PBE0-D3(BJ) gives the gas-phase reaction TaCl4(OSiH3) → TaCl3(OSiH3) + Cl a bond dissociation enthalpy at 298 K of 375.2 kJ/mol and an entropy of reaction, ΔS_rxn (T = 298 K, P = 1 bar) of 147 J/(mol K).
transition-state theory with Eckart tunneling on PW6B95-D3(BJ)//ωB97X-D3(BJ) predicts that the formation of PtF5 and CH3F from PtF6 and CH3 via gas-phase abstraction (remark: not checked against measurements; spin-contaminated; part of the path wasn't followed, so the barrier may be higher; overstated, as the saddle lies below the reactants; the pair may be trapped as a complex; strong spin-orbit coupling is left out) has a log10 k_HPL at 100 °C (k in cm³/molecule/s) of -9.2, a log10 k_HPL at 200 °C (k in cm³/molecule/s) of -9.2, a log10 k_HPL at 300 °C (k in cm³/molecule/s) of -9.1 and a log10 k_HPL at 400 °C (k in cm³/molecule/s) of -9.1.
RPBE on r²SCAN+rVV10 geometries gives one Hf atom on free-standing pristine monolayer 1T-HfS2 (remark: not checked against measurements) a ΔE‡ for passage through the sheet, relative to the landing site of 2.38 eV.
HSE06//r²SCAN+rVV10 predicts that AlN(10-10), with one NH2 on each top Al and one H on each top N, after adsorbing 2.2 HCl per nm² (0.93 nm² slab cell) has a vacuum-referenced VBM of the slab's upper half of -7.14 eV and a lowest unoccupied eigenvalue of the upper half of the slab, aligned to the vacuum level of -1.88 eV.
r2SCAN meta-GGA predicts that an O atom (bonded to 1 In and 2 Ga; 3.95 Å from the defect) at interstitial H (charge -1; as a hydroxyl; nearest metals Ga at 2.4 Å, Zn at 2.5 Å, Zn at 2.5 Å, Zn at 2.9 Å and Ga at 3.1 Å) in low-density a-InGaZnO4 model with ρ = 5.53 g·cm⁻³ (remark: such values missed their lab check; a learned potential made the glass; it may ionize in a larger cell; metals trap two of the electrons, and in HSE06 such forms are almost never as stable as charge +1; includes a lasting rearrangement of the glass) has a NQCC C_Q for ¹⁷O of 4.03 MHz and an EFG asymmetry parameter η of 0.78.
HSE06 on r²SCAN+rVV10 geometries predicts that Ge-doped polar orthorhombic Hf0.5Zr0.5O2 (Pca2₁) with Ge on 6.25% of cation sites (in-plane lattice fixed to the polar phase's (001) plane at 0% biaxial strain, most stable orientation of this phase, one Hf15Zr15Ge2O64 special quasirandom structure) (remark: not checked against measurements) has a highest occupied level relative to that of the polar Pca2_1 film, aligned at the anions of 0.00 eV and a conduction band minimum relative to that of the polar Pca21 film (aligned at the anions) of 0.00 eV.
r²SCAN+rVV10 predicts that a gain peak (mostly the Si-H stretch of SiH3 bonded to Si) in the infrared difference spectrum (after less before, reacting groups only, field normal to the surface, 20 cm-1 line width) of the step Si2H6(g) → Si2H5* + H* (at two bonded surface atoms (bare Ge and bare Ge)) on Si(110) with adsorbed H covering the rest of the surface (1.3 nm² per periodic cell) (remark: the product may have lower forms) has a vibrational frequency in the harmonic approximation of 2194 1/cm.
HSE06 on r²SCAN geometries predicts that an In atom (neighbours O at 2.04, 2.08, 2.11 and 2.13 Å; nearest metal Ga at 3.24 Å; 5.83 Å from the defect) at an O vacancy (charge +1; the missing O was bonded to 1 In, 1 Ga and 1 Zn; nearest metals In at 2.2 Å, Ga at 2.5 Å, Zn at 2.6 Å, Zn at 2.7 Å and In at 3.4 Å) in In-Ga-Zn oxide (amorphous, 3:2:1 metal atomic ratio) (remark: a learned potential made the glass; it may ionize in a larger cell; this form is never the stable one in HSE06) has a s-orbital spin population in the atom's PAW sphere of 0.006 electrons, a spin-up minus spin-down p occupancy of the atom's PAW sphere of 0.001 electrons and an atomic d spin population ρ_d within the PAW radius of 0.000 electrons.